1. (NH2 + H)/AlN(10-10) at a coverage of one NH2 on each surface Al and one H on each surface N, reaction N-AlMeCl* + H → N-AlMe* + HCl (ligand's removal by a hydrogen atom; following N-H* + AlMe2Cl → N-AlMeCl* + CH4; the grafted Al is bonded to one N and one NH2 of the surface), cell area 0.93 nm²: r2SCAN+rVV10 (remark: not checked against measurements; a lower path may exist; no saddle was found) intrinsic activation energy (adsorbed state to transition state) 1.26 eV
2. α-Al2O3 (R-3c), Al-site Au, charge +1, spin 1/2, about C1 symmetry, nucleus: Au with 6 O at 1.97 to 2.16 Å, part of the defect and with the most spin: HSE06 atomic spin population (Voronoi partitioning) 0.408 electrons, atomic s spin population ρ_s (PAW sphere) -0.007 electrons, atomic p spin population ρ_p (PAW sphere) -0.013 electrons, d-projected spin magnetization within the atom's PAW sphere 0.413 electrons
3. N diffusion along the Σ11 (332)[1-10] symmetric tilt grain boundary in bcc Ta: RPBE (remark: the same calculation in r2SCAN missed its lab check) E_m of interstitial N along [1-10] 2.07 eV, E_m of interstitial N along [11-3] 1.92 eV
4. interstitially incorporated Ni in amorphous La2Hf2O7, averaged over the lowest-energy site in each cell: DD-PBE0 on r2SCAN geometries (remark: not checked against measurements; a learned potential made the glass) (3+/2+) level relative to the valence band maximum 1.32 eV, (2+/+) level relative to the valence band maximum 3.02 eV, (+/0) level relative to the valence band maximum 4.04 eV